DFT results

When Ag3GeSe2S2 (C2) is calculated with r2SCAN, the max. phonon frequency is 355 cm-1, the mean phonon frequency is 147 cm-1, the Debye temperature from the mean lattice vibrational frequency is 282 K, the max. phononic bandgap width is 81 cm-1, the zero-point energy (ZPE) is 27.4 meV per atom and the specific heat at constant volume at 298 K is 0.305 J g⁻¹ K⁻¹.
We ran r2SCAN+U on Ba2MnO3F (P4/nmm) (at a temperature of 300 K) and found that its median group velocity of heat-carrying phonons along the direction of highest thermal conductivity is 1.9 km s⁻¹ and its median phonon scattering time for heat-carrying modes in the direction of best heat conduction is 4.3 ps.